First-principles data

1. fluorinated α-Al2O3(1-102), with 8.2 terminal F and 8.2 bridging F per nm²: r2SCAN+rVV10 (remark: the surface is metastable, as it has a lower form; a thin slab's edges, which may be those of its other face) valence-band maximum (VBM) referenced to the vacuum level -11.26 eV, E_CBM − E_vac -4.97 eV
2. monolayer WSe2 under 1.5% of biaxial tension: HSE06+D3(BJ)//r2SCAN+rVV10 (remark: a thin slab's edges, which may be those of its other face) valence band maximum relative to the vacuum level -5.54 eV, conduction band minimum relative to the vacuum level -3.71 eV